Compound & Symmetry & Method & Result & experiment \\
\hline
CdS & P6$_{3}$mc, #186 & r²SCAN+rVV10 & E_above_hull 0.0 meV atom⁻¹; E$_{coh}$ 2.99 eV atom⁻¹; volumetric mass density 4.79 g/cm^3 & CdS (phase not stated): cohesive energy = 128 kcal/mol (atomization energy per formula unit), density = 4.82 g/cm³ (single crystal, hexagonal, class 6mm) \\
CdGeO$_{3}$ ilmenite & - & r2SCAN meta-GGA & E_above_hull 12 meV atom⁻¹; E$_{coh}$ 4.33 eV atom⁻¹; volumetric mass density 6.83 g/cm^3 & CdGeO3 (diopside type, C2/c): density = 5.7 g/cm³ (direct density measurement) \\
BaGa$_{2}$Se$_{6}$Si & P1, #1 & r²SCAN+rVV10 & E_above_hull 0.0 meV atom⁻¹; E$_{coh}$ 3.99 eV atom⁻¹; volumetric mass density 4.94 g/cm^3 & BaGa2Se6Si (trigonal, R3): density = 4.984 g/cm³ (X-ray density) \\
CaFeO$_{6}$Te & P312, #149 & r²SCAN+U & E_above_hull 33 meV atom⁻¹; volumetric mass density 4.65 g/cm^3; formation energy with SOC -1.812 eV atom⁻¹ & - \\